First-principles data

A tungsten–vacancy defect pair (W_Hf–V_Hf) in monoclinic hafnium(IV) oxide in P2_1/c, No. 14 (charge -1, spin 1/2, about C1 symmetry, nucleus: Hf with 7 O at 2.05 to 2.21 Å, 2.11 Å from the atom with the most spin) was studied in HSE06 (remark: this charge is never the stable one; the isotropic part lacks core polarization), where its ¹⁷⁷Hf A-tensor eigenvalue of smallest magnitude equals -24.6 MHz, its ¹⁷⁷Hf A-tensor eigenvalue of intermediate magnitude equals -24.9 MHz and its hafnium-177 hyperfine interaction tensor eigenvalue farthest from zero equals -26.6 MHz.